## a free-standing (100) film of 12 cation layers cut from monoclinic (P21/c) ZrO2, bare
r2SCAN+rVV10 results
remark: not checked against measurements; the k-mesh can miss a band edge
ionisation energy (mean of both faces): 7.52 eV
E_vac − E_CBM averaged over both faces: 3.62 eV
computed Eg (counting any surface states): 3.91 eV

## a free-standing (010) film of 6 cation layers cut from monoclinic (P21/c) HfO2, at -3% biaxial strain, bare
one-shot HSE06 on r2SCAN+rVV10 orbitals and geometries results
remark: this method missed its lab check; the k-mesh can miss a band edge
ionization energy (IE) from the bulk VBM to the mean vacuum level of the two faces: 9.20 eV

## free-standing (110) slab of tetragonal (P42/nmc) Hf₀.₅Zr₀.₅O₂ with 2 cation layers, indexed on a 3.6 × 3.6 × 5.2 Å cell, Hf and Zr in alternate planes, in-plane lattice relaxed, with areas as cut, bare, held to its symmetry
one-shot HSE06 on r2SCAN+rVV10 orbitals and geometries results
remark: not checked against measurements; the film left that phase as it relaxed, and what it became depends on the search; the k-mesh can miss a band edge
ionisation energy (mean of both faces): 8.57 eV
E_vac − E_CBM averaged over both faces: 5.99 eV
computed Eg (counting any surface states): 2.58 eV